First-principles data

Zn6SSe2Te3 [Pmm2] by GGA-PBEsol => calculated minimum vertical band gap 0.897 eV
LuIn2BiTe4 [No. 10] by vdW-DF-cx => lowest zone-center optical phonon frequency (negative if imaginary) 27.87 cm-1
GdNbO4 [C2/c] by MS-B86bl => max. atomic spin moment m_s 6.813 μB
MnFe3Sn4 [No. 146] by r²SCAN => density of states within about 0.2 eV of the Fermi energy 0.360 states/eV per atom, spin polarization around the Fermi energy -24.60 %, max. atomic spin moment m_s 3.269 μB
AlBN2 [No. 156] by HSE => calculated minimum vertical band gap 6.503 eV, hole effective mass m_h* harmonically averaged over directions 0.773 m_e
CuZn5 [No. 65] by MACE-MPA-0 (machine-learned potential) => volume 14.1 Å3/atom
ordered Ta1.5Nb0.5Ru [No. 6] by GGA-PBEsol => density of states within about 0.4 eV of the Fermi energy 0.804 states/eV per atom
Cr5Ir [No. 123] by r²SCAN (remark: doubtful) => density of states within about 0.2 eV of the Fermi energy 0.543 states/eV per atom, spin polarization around the Fermi energy 59.27 %, max. atomic spin moment m_s 2.004 μB
ordered W0.25Mo0.75Se2 [No. 187], (0001) plane strained biaxially by -3% by evGW0@r²SCAN => calculated minimum vertical band gap 2.164 eV
NaHSe [No. 129] by r²SCAN+D3(BJ) => volume 20.7 Å3/atom
Cu7Sn3 [No. 12], +3% uniaxial deformation along [001] by GGA-PBEsol => density of states within about 0.2 eV of the Fermi energy 0.309 states/eV per atom
Ir8Ge [No. 139] by MS1 (remark: doubtful: it includes the strain energy of another functional's geometry) => formation energy 0.11 eV per atom